Computed values

[HSE06 (partly with r²SCAN force constants) + T-matrix and Boltzmann transport] indium gallium zinc oxide (ZnInGaO4) (R3m), Be_Ga, modeled as ordered, q = -1 defects at 1E20/cm³, 300 K, single-mode relaxation-time approximation, no phonon scattering by electrons or holes (remark: the same calculation in r2SCAN missed its lab check on dopants that give free carriers; the defect's scattering is probably a little low; the real, disordered material conducts heat much less well): phonon mean free path (below which 50% of the heat is carried) = 200 nm